Calculated properties

A neutral missing S atom (site 1 of 4) in TiPtS4 (#164) (36-atom cell, from the pure elements) was studied in rVV10, where its energy of formation equals 2.07 eV. Within PET-OMat-S+D3(BJ) (machine-learned potential), Al5N3As2 (C2) is found to have a V/N of 14.2 A^3/atom. A neutral missing Zr atom in HfZrPtTe6 (#156) (36-atom cell) was studied in rVV10, where its average DOS within approximately ±0.4 eV of the Fermi level equals 0.404 states/eV per atom. Within HSE, Ga2O3 (010) (#60) (7.5 Å film) is found to have a γ_surf of 1.57 J/m2. Within DFT-LDA, NbW3S7Te (#156) is found to have an average DOS within approximately ±0.4 eV of the Fermi level of 0.219 states/eV per atom. Within r²SCAN, C substituting for N (next to 2 Ta, 3 Ti and 1 Zr) in ZrTi2TaN4 (P2/m) (1 in 16) is found to have an energy of substitution of 0.97 eV. Within r2SCAN+SOC, Sn2HgS3 (110) (#139) (11.5 Å film) (remark: doubtful: it includes the strain energy of another functional's geometry) is found to have a γ_surf of -0.02 J/m2. corundum-type In2O3 (0001) (#167) (9.7 Å film) was studied in HSE, where its computed bandgap equals 2.87 eV. Measurements on bulk In2O3 (corundum type, R-3c) find a band gap of 3.0 eV (approximate). Within r²SCAN, the (11-20) surface of Hf2AsP (P63/mmc) (9.2 Å film) is found to have an average DOS within approximately ±0.2 eV of the Fermi level of 0.420 states/eV per atom. Within r²SCAN, a neutral missing O atom (site 3 of 3) in wattersite (CrHg5O6) (24-atom cell, from the pure elements) is found to have an energy of formation of 1.53 eV. Within PBEsol+D3(BJ), the (11-20) surface of Bi2Sb2Te3 (R-3m) (8.7 Å film) is found to have an E_vac − E_CBM of 4.28 eV. An ultrathin sheet of AgP2F12 (#2) (2 layers) was studied in r²SCAN, where its workfunction equals 9.83 eV. An In dopant on a Pt site in L11 PtCu (#166) (1 in 16) was studied in r²SCAN, where its energy of substitution equals 0.04 eV. Be3HgTe4 (#215) was studied in WC, where its electron band mass equals 0.15 m₀. The (010) surface of Al2AsSb (Pmc21) (21.7 Å film) was studied in PET-MAD-S 1.6 (machine-learned potential), where its γ_surf equals 0.62 J/m2. Within r²SCAN, BaGa (#139) is found to have an E_form of -0.45 eV atom⁻¹.